Calculated properties

Within DFT (r2SCAN), the (111) surface of HfZrSb (P4/nmm) is found to have a work function of 3.8 eV. Within DFT (r2SCAN), the Sc2AlB6(231) surface (Pbam, no. 55) is found to have a work function of 4.1 eV. the Zr2Pd3Cd(001) surface (P4/mmm, no. 123) was studied in DFT (r2SCAN), where its work function equals 3.7 eV. Within r²SCAN+rVV10, the Pd13Ge2(023) surface (P-1, no. 2) is found to have a work function of 5.1 eV. Within DFT (r2SCAN), the CaCu3Ga2(201) surface (Cmmm, no. 65) is found to have a work function of 4.0 eV. the Nb2Si(101) surface (I4/mcm, no. 140) was studied in DFT (r2SCAN), where its work function equals 3.8 eV. Within DFT (r2SCAN), the Mo5Mn(112) surface (P4/mmm, no. 123) is found to have a work function of 3.8 eV. the TiW7(10-10) surface (R-3m, no. 166) was studied in r²SCAN+rVV10, where its work function equals 4.3 eV. Within DFT (r2SCAN), the YPt2Zn4(112) surface (I4/mmm, no. 139) is found to have a work function of 3.8 eV. Within DFT (r2SCAN), the CaTa2N3(10-10) surface (P63/mcm, no. 193) is found to have a work function of 2.9 eV. The (10-14) surface of In2BiTe (R-3m) was studied in r²SCAN+rVV10, where its work function equals 4.3 eV. Within DFT (r2SCAN), the multilayer Ti3C2 MXene(0001) surface is found to have a work function of 4.7 eV. The (11-1) surface of Sc8RuAg2 (C2/m) was studied in DFT (r2SCAN), where its work function equals 3.2 eV. Within r²SCAN+rVV10, the ZrPd2(001) surface (Immm, no. 71) is found to have a work function of 4.6 eV. the Nb2C(101) surface (Pbcn, no. 60) was studied in DFT (r2SCAN), where its work function equals 3.6 eV. Within DFT (PBEsol), the Sc2NiAs(001) surface (P21/m, no. 11) (no spin) is found to have a work function of 2.7 eV.